Computed values

Formula, System, Theory, Remark, Ground-state Bader charge of Ir [e], Bader charge of Ir with the core hole (hole charge included) [e]
"Ir(111), with a quarter layer of O in fcc hollows (2×2)", "surface Ir atom (bonded to 9 Ir, and to S of the adsorbate; 1.1 Å below the adsorbate-free surface's top heavy atom) beside reacted SF4 (split into F2OS (with O from the slab, on Ir) and 2 × F (on Ir)), coverage 0.98 per nm²", r2SCAN on r2SCAN+rVV10 geometries, other products may be lower, 0.01, -0.14